* RhPdGa in I4mm, #107, Cd dopant on a Pd site (Cd_Pd), 1 out of 9: r2SCAN meta-GGA lattice constant a 2.940 Å, lattice constant c 9.950 Å, mean distance from the doped site to its 13 nearest neighbours 2.845 Å, change in volume per atom 1.537 %
* HgZn3Se4 in P3m1, Li substituting for Hg, 1 in 4: r2SCAN meta-GGA lattice constant a 4.033 Å, lattice constant c 13.52 Å, mean distance from the doped site to its 4 nearest neighbours 2.474 Å, change in volume per atom -2.137 %
* 1T-SnSe2 in P-3m1, #164, Zr dopant on a Sn site (Zr_Sn), 1 out of 9: r²SCAN+D3(BJ) lattice constant a 3.824 Å, lattice constant c 6.258 Å, mean distance from the doped site to its 6 nearest neighbours 2.716 Å, change in volume per atom 0.419 %
* Ir3Cu4Al3 in P-1, #2, Zn dopant on a Cu site (Zn_Cu) (next to 4 Al, 4 Cu and 3 Ir), 1 out of 12: DFT (PBEsol) lattice constant a 2.818 Å, lattice constant b 5.902 Å, lattice constant c 8.558 Å, mean distance from the doped site to its 11 nearest neighbours 2.645 Å, change in volume per atom 0.607 %